An O atom (bonded to 2 In and 1 Ga at 1.84 to 2.13 Å) in amorphous InGaZnO4 of low density (4.75 g/cm³) (defect-free, quenched sample 4) was studied in r2SCAN with semicore states (remark: such values missed their lab check; a learned potential made the glass), where its quadrupole coupling C_Q of ¹⁷O equals 4.51 MHz.